Calculated properties

Calculations on the reaction CCCHCO* → CHCC* + CO* on Rh(100) with rev-vdW-DF2 yield a C-C distance in the transition state (breaking bond) of 1.87 Å, a magnitude of the transition state's imaginary frequency (rigid slab) of 426 cm-1, a net Bader charge on the adsorbate in the transition state of -0.83 e and a zero-point correction to the forward barrier of -0.06 eV. Calculations on the reaction CC(O)CC(O)O* → OC(O)CCO* + C* on Ir(100) with rev-vdW-DF2 yield a C-C distance in the transition state (breaking bond) of 2.32 Å, a magnitude of the transition state's imaginary frequency (rigid slab) of 301 cm-1, a net Bader charge on the adsorbate in the transition state of -1.01 e and a zero-point correction to the forward barrier of -0.05 eV.